Computed values

crystal  symmetry  case  method  remark  frequency below which phonons carry 50% of the heat [THz]  phonon mean free path ℓ at which the normalised accumulated κ is 50% [nm]
diamond cubic Si  Fd-3m  F on Si's site, charge +1, F relaxed off the site, no free-carrier scattering, 1e20 defects/cm³, 300 K, relaxation-time approximation  PBEsol (partly with r²SCAN force constants) + T-matrix and Boltzmann transport  the same calculation in r2SCAN missed its lab check on dopants that give free carriers; from a small supercell, whose images affect the defect strongly; rough, as an atom is too loosely held to be harmonic  1.8  60
α-GaN  -  gallium vacancies, charge -3, no free-carrier scattering, 1e20 defects/cm³, 300 K, relaxation-time approximation  HSE06 (partly with r²SCAN force constants) + T-matrix and Boltzmann transport  the same calculation in r2SCAN missed its lab check on dopants that give free carriers; the defect's scattering is probably a little low; a lower structure may have been missed; this charge state may not be the stable one  1.8  910